DFT results

According to r²SCAN ΔSCF on r²SCAN+rVV10 geometries, a surface Zr atom (bonded to 6 O, and to O of the adsorbate; 1.3 Å below the adsorbate-free surface's top heavy atom) beside intact adsorbed CO2 on clean (-111)-oriented monoclinic ZrO2 surface (θ = 0.75 nm⁻²) (remark: its lab check passed, but had no case like this; its calibration, in a metal, may not carry over; less sure for a transition metal in a compound) has an E_B(Zr 3d5/2) (adsorbate-free surface E_vac = 0, calibrated to one experimental line) of 186.81 eV.